DFT results

| compound | symmetry | system | functional | remark | result |
|---|---|---|---|---|---|
| Bi2O2Se | I4/mmm | - | LDA | without LO-TO splitting | highest phonon wavenumber at q = 0 (without LO–TO splitting) 443 1/cm |
| mercurous iodide | F-43m | - | WC | doubtful: it includes the strain energy of another functional's geometry | structural energy difference relative to the I4/mmm form 313.7 meV/atom |
| Cd2CrO4 | I4/mmm | P = 15 GPa | PBE | - | N(E) within ~0.2 eV of EF 0.296 states/eV per atom; DOS spin polarization near EF 82.99 %; largest atomic spin magnetic moment 1.691 μB |
| ordered FeSe0.25Te0.75 | P4mm | - | LDA (VWN) | - | net magnetization 0.9 μB per atom |
| tungsten disulfide | - | two-dimensional crystal | revPBE | without LO-TO splitting | highest phonon wavenumber at q = 0 (without LO–TO splitting) 419 1/cm |
| H12CuSiN2O6 | P-1 | - | SevenNet-0+D3(BJ) (machine-learned potential) | - | incompressibility 48 GPa |
| MgTaO3 | Pm-3m | - | PBE | - | formation energy per atom -2.2 eV atom⁻¹ |
| Cs4HfTiCl12 | R-3m | P = 2 GPa | HSEsol | - | calculated Eg^dir 3.644 eV |
| Hf3ZrNb2N6 | P3m1 | -1.2% biaxial strain in the (0001) plane | LAK | - | N(E) within ~0.4 eV of EF 0.356 states/eV per atom |
| AgCrZrS4 | P2/m | - | HSEsol | - | calculated energy gap 1.1 eV |
| ordered InP0.5Sb0.5 | P3m1 | -0.5% isotropic strain within the (0001) plane | PBE+D3 | - | N(E) within ~0.2 eV of EF 0.048 states/eV per atom |
| 1T-hafnium diselenide | - | +0.8% uniaxial deformation along [11-20] | LDA | - | atomic volume 23 Å3/atom |
| Ba2SrTi3O9 | Cm | -1% isotropic strain within the (001) plane | r2SCAN | - | cell parameter a 9.681 Å; b-axis lattice constant 5.571 Å; c-axis lattice parameter 6.916 Å; mass per unit volume 5.787 g/cc; nearest-neighbor distance averaged over all atoms 2.078 Å; shortest Sr–neighbor distance in the first coordination shell 2.719 Å |
| EuAs2P8 | Cmc21 | - | PBE+U | - | cell parameter a 6.613 Å; b-axis lattice constant 12.69 Å; c-axis lattice parameter 12.23 Å |
| MgCl2 | - | sheet, on the lattice of MgBr2 | PBEsol | - | ionization potential (IP) 8.2 eV |
| In2GaAlN4 | Cm | +1.6% isotropic strain within the (001) plane | PBEsol | - | me* 0.10 m_e |